{"compound": "H* on Mo(321) at an acac* precoverage of 1.8 nm⁻²", "system": "1.67 nm² cell, acac: acetylacetonate", "method": "optB88-vdW//rev-vdW-DF2", "remark": "the same calculation in rev-vdW-DF2 missed its lab check on clean surfaces; the layer has a lower arrangement that the search missed; the clean surface's cell may differ in width", "shift in adsorption energy vs. the clean surface (positive if weaker) [eV]": 0.01}